Simulation summary

With ωB97M-V//ωB97X-D3(BJ), we obtain for gaseous V(O)Me (name: methyloxovanadium) a V 3d share of the orbital emptied by vertical ionization of 71 %, a V 4s share of the orbital emptied by vertical ionization of 16 %, a C 2p share of the orbital emptied by vertical ionization of 9 % and a root-mean-square radius of the orbital emptied by vertical ionization of 1.3 Å.
With ωB97M-V//ωB97X-D3(BJ), we obtain for gaseous VO(OiPr)2 (name: diisopropoxooxovanadium) a V 3d share of the orbital emptied by vertical ionization of 73 %, a V 4s share of the orbital emptied by vertical ionization of 13 %, a O 2p share of the orbital emptied by vertical ionization of 11 % and a root-mean-square radius of the orbital emptied by vertical ionization of 1.2 Å.